Computed values

α-cristobalite SiO2(101) with 4.9 single silanols per nm², Si atom (in C4H12NOSi; bonded to H, O and N, and to O of the surface) of the adsorbed product of the step O-SiH2(NHtBu)* + OH → O-SiH(NHtBu)(OH)* + H (earlier: SiH2(NHtBu)2 binds at O-H and loses NHtBu as tBuNH2), coverage 0.61 per nm²
functional: HSE06 ΔSCF on r2SCAN+rVV10 geometries
remark: not checked against measurements; the product may have lower forms
core-level Si 2p3/2 binding-energy shift (relative to Si bonded to 2 H and 2 N in gaseous SiH2(NHtBu)2): 1.43 eV

Si₃N₄(101̄0) (β phase, NH₂: 4.5 nm⁻², NH: 4.5 nm⁻²), Si atom (bonded to 4 Cl, and to 2 N of the surface) of intact adsorbed SiCl4, adsorbed at a surface density of 0.76 × 10¹⁴ per cm²
functional: HSE06 ΔSCF on r2SCAN+rVV10 geometries
remark: not checked against measurements
ΔE_B(Si 2p3/2) relative to Si bound to 4 Cl in SiCl₄(g): -3.29 eV

bare, unpassivated amorphous Al₂O₃, Si atom (bonded to N and 3 C) of intact adsorbed SiMe3(NMe2), adsorbed at a surface density of 0.90 × 10¹⁴ per cm²
functional: HSE06 ΔSCF on r2SCAN+rVV10 geometries
remark: not checked against measurements; one small patch, and a learned potential made the glass; at best metastable, as a reacted form is lower
Si 2p3/2 binding energy minus that of Si coordinated by one N and 3 C in gas-phase N-(trimethylsilyl)dimethylamine: 1.09 eV

hydroxylated monoclinic HfO2(001), with 7.6 bridging OH per nm², Si atom (bonded to 4 F, and to O of the surface) of intact adsorbed SiF4, coverage 0.95 per nm²
functional: PBEsol ΔSCF on r2SCAN+rVV10 geometries
remark: not checked against measurements
ΔE_B(Si 2p3/2) relative to Si bound to 4 F in SiF₄(g): -3.17 eV

am-Ta₂O₅ with a surface OH concentration of 4.7 per nm², Si atom (bonded to N and 3 C) of intact adsorbed SiMe3(NMe2), adsorbed at a surface density of 0.79 × 10¹⁴ per cm²
functional: PBEsol ΔSCF on r2SCAN+rVV10 geometries
remark: not checked against measurements; one small patch, and a learned potential made the glass; the surface is metastable, as it has a lower form; at best metastable, as a reacted form is lower
Si 2p3/2 binding energy minus that of Si coordinated by one N and 3 C in gas-phase N-(trimethylsilyl)dimethylamine: -0.67 eV

hexagonal La₂O₃ with a bare (0001) surface, Si atom (bonded to 2 C and 2 N, and to O of the surface) of intact adsorbed SiMe2(NMe2)2, adsorbed at a surface density of 0.83 × 10¹⁴ per cm²
functional: HSE06 ΔSCF on r2SCAN+rVV10 geometries
remark: not checked against measurements; a little less sure, as it converged slowly
Si 2p3/2 BE shift vs. Si bonded to 2 N and 2 C in Me2Si(NMe2)2(g): -0.89 eV

bare TiN(100), Si atom (in C3H9Si; bonded to 3 C, and to N of the surface) of the adsorbed product of the step SiMe3(NHSiMe3) → SiMe3* + NHSiMe3*, coverage 0.86 per nm²
functional: r2SCAN ΔSCF on r2SCAN+rVV10 geometries
remark: not checked against measurements; the program warned about the relaxation's electronic state; the product may have lower forms; the hole is probably overscreened in this small cell
core-level Si 2p3/2 binding-energy shift (relative to Si bonded to N and 3 C in gaseous SiMe3(NHSiMe3), after adding the adsorbate-free surface's work function): -1.47 eV
final-state (screening) part of the Si 2p3/2 shift (relative to Si bonded to N and 3 C in gaseous SiMe3(NHSiMe3), after adding the adsorbate-free surface's work function): -2.08 eV

clean m-ZrO₂(1̄11), Si atom (bonded to 2 H and I, and to O of the surface) of intact adsorbed SiH2I2, adsorbed at a surface density of 0.75 × 10¹⁴ per cm²
functional: PBEsol ΔSCF on r2SCAN+rVV10 geometries
remark: not checked against measurements; partly dissociated, with a bond stretched by over 18%; at best metastable, as a reacted form is lower
Si 2p3/2 CLS (reference: Si bonded to 2 H and 2 I in SiH₂I₂ gas): -1.34 eV

bare Cu(100), Si atom (in SiH2; bonded to 2 H, and to 4 Cu of the surface) of reacted SiH2I2 (split into SiH2 (on Cu) and 2 × I (on Cu)), coverage 0.99 per nm²
functional: r2SCAN ΔSCF on r2SCAN+rVV10 geometries
remark: not checked against measurements; other products may be lower
vacuum-referenced Si 2p3/2 binding-energy shift (work function of the adsorbate-free surface added) vs. gas-phase SiH₂I₂ (Si bonded to 2 H and 2 I): -4.39 eV
Si 2p3/2 initial-state CLS (vs. Si bonded to 2 H and 2 I in gas-phase SiH₂I₂, adsorbate-free surface work function added): -1.23 eV
final-state (screening) part of the Si 2p3/2 shift (relative to Si bonded to 2 H and 2 I in gaseous SiH2I2, after adding the adsorbate-free surface's work function): -3.16 eV

Si(100)-(2×1), with one OH and one H on each dimer, and every OH on the same side of the row, Si atom (in Cl2Si; bonded to 2 Cl, and to O and Si of the surface) of reacted SiCl2 (turned into Cl2HOSi (with OH from the slab, on Si)), coverage 0.85 per nm²
functional: r2SCAN ΔSCF on r2SCAN+rVV10 geometries
remark: not checked against measurements; the surface is metastable, as it has a lower form; other products may be lower
ΔE_B(Si 2p3/2) relative to Si bound to 2 Cl in SiCl₂(g): -2.72 eV
initial-state term of ΔE_B(Si 2p3/2) relative to Si attached to 2 Cl in SiCl₂ gas: -0.42 eV
final-state component ΔE_final of the Si 2p3/2 shift from Si bonded to 2 Cl in SiCl₂ gas: -2.30 eV

hydroxylated wurtzite ZnO(10-10), with 3.0 terminal OH, 3.0 bridging OH and 3.0 H2O per nm², Si atom (in Cl3Si; bonded to 3 Cl, and to O of the surface) of the adsorbed product of the step O-H* + SiCl4 → O-SiCl3* + HCl, coverage 0.75 per nm²
functional: HSE06 ΔSCF on r2SCAN+rVV10 geometries
remark: not checked against measurements; the product may have lower forms
ΔE_B(Si 2p3/2) relative to Si bound to 4 Cl in SiCl₄(g): -2.28 eV

Ir(111) surface with a 1/4 ML (2×2) oxygen overlayer in fcc hollow sites, Si atom (bonded to 2 H and 2 N) of intact adsorbed SiH2(NMe2)2, adsorbed at a surface density of 0.98 × 10¹⁴ per cm²
functional: PBEsol ΔSCF on r2SCAN+rVV10 geometries
remark: not checked against measurements; at best metastable, as a reacted form is lower
core-level Si 2p3/2 binding-energy shift (relative to Si bonded to 2 H and 2 N in gaseous SiH2(NMe2)2, after adding the adsorbate-free surface's work function): 0.29 eV

pristine Ti(0001), Si atom (in C6H12NSi2; bonded to N and 3 C; one of 2 alike) of reacted SiMe3(NHSiMe3) (split into C6H12NSi2 (on Ti) and 7 × H (on Ti)), adsorbed at a surface density of 0.84 × 10¹⁴ per cm²
functional: r2SCAN ΔSCF on r2SCAN+rVV10 geometries
remark: not checked against measurements; other products may be lower
core-level Si 2p3/2 binding-energy shift (relative to Si bonded to N and 3 C in gaseous SiMe3(NHSiMe3), after adding the adsorbate-free surface's work function): -0.70 eV
initial-state part of the Si 2p3/2 shift (relative to Si bonded to N and 3 C in gaseous SiMe3(NHSiMe3), after adding the adsorbate-free surface's work function): 1.57 eV
final-state (screening) part of the Si 2p3/2 shift (relative to Si bonded to N and 3 C in gaseous SiMe3(NHSiMe3), after adding the adsorbate-free surface's work function): -2.27 eV

pristine Mo(110), Si atom (bonded to F and 3 C) of intact adsorbed SiMe3F, adsorbed at a surface density of 0.89 × 10¹⁴ per cm²
functional: RPBE ΔSCF on r2SCAN+rVV10 geometries
remark: not checked against measurements; at best metastable, as a reacted form is lower; the hole is probably overscreened in this small cell
core-level Si 2p3/2 binding-energy shift (relative to Si bonded to F and 3 C in gaseous SiMe3F, after adding the adsorbate-free surface's work function): -0.57 eV

bare Si0.5Ge0.5(100), with buckled dimers (p(2×2)), Si atom (bonded to H and 3 C) of intact adsorbed SiHMe3, coverage 0.82 per nm²
functional: PBEsol ΔSCF on r2SCAN+rVV10 geometries
remark: not checked against measurements; one random arrangement of the alloy; less sure, as electrons probably drifted into a level that the hole pulls down
core-level Si 2p3/2 binding-energy shift (relative to Si bonded to H and 3 C in gaseous SiHMe3): -0.30 eV

bare θ-TaN(0001), ending in Ta, Si atom (in C4H12NSi; bonded to N and 2 C, and to 2 Ta of the surface) of reacted SiMe2(NMe2)2 (split into C4H12NSi (on Ta) and C2H6N (on Ta)), adsorbed at a surface density of 1.12 × 10¹⁴ per cm²
functional: PBEsol ΔSCF on r2SCAN+rVV10 geometries
remark: not checked against measurements; the surface is metastable, as it has a lower form; other products may be lower
core-level Si 2p3/2 binding-energy shift (relative to Si bonded to 2 N and 2 C in gaseous SiMe2(NMe2)2, after adding the adsorbate-free surface's work function): -0.46 eV

clean (001)-oriented C54 TiSi₂ surface, Si atom (bonded to 2 H and 2 N, and to Si and 2 Ti of the surface) of intact adsorbed SiH2(NHtBu)2, adsorbed at a surface density of 0.64 × 10¹⁴ per cm²
functional: PBEsol ΔSCF on r2SCAN+rVV10 geometries
remark: not checked against measurements; the thin slab distorts; the surface is metastable, as it has a lower form; at best metastable, as a reacted form is lower
core-level Si 2p3/2 binding-energy shift (relative to Si bonded to 2 H and 2 N in gaseous SiH2(NHtBu)2, after adding the adsorbate-free surface's work function): -1.13 eV

pristine Cu₂O(111), Si atom (in H8NSi3; bonded to 3 H and N, and to Cu of the surface) of reacted trisilylamine (split into H8NSi3 (on Cu and O) and H (on Cu)), adsorbed at a surface density of 0.81 × 10¹⁴ per cm²
functional: HSE06 ΔSCF on r2SCAN+rVV10 geometries
remark: not checked against measurements; another termination may be more stable; the surface is metastable, as it has a lower form; other products may be lower
Si 2p3/2 BE shift from the gas-phase SiH₃(NSi₂H₆) value for Si with bonds to 3 H and N: -0.32 eV